Formula	Case	Theory	Remark	log10 of the rate coefficient in s⁻¹ for crossing the activation barrier from the adsorbed state, 25 °C	log10 of the rate coefficient in s⁻¹ for crossing the activation barrier from the adsorbed state, 250 °C	log10 of the rate coefficient in s⁻¹ for crossing the activation barrier from the adsorbed state, 600 °C
amorphous SiO2 (4.1 OH/nm²)	etch step (*O)3SiF + HF(g) + HF(g) → (*O)2SiF2 + *OH + HF(g) (HF breaking the Si-O back bond, with a second HF as the proton's relay), four-coordinate silicon site, initial bond distances 1.59 Å to fluorine and 1.60, 1.62 and 1.63 Å to oxygen, 1.45 nm² cell	transition-state theory on HSE06-D3(BJ)//r²SCAN+rVV10	r2SCAN+rVV10 missed its lab check on barriers; a higher saddle may lie on the way; one patch of a glass that a learned potential made; one site of one small amorphous model; the reference surface relaxed to a lower form; the surface is metastable, as it has a lower form	-6.9	1.1	5.4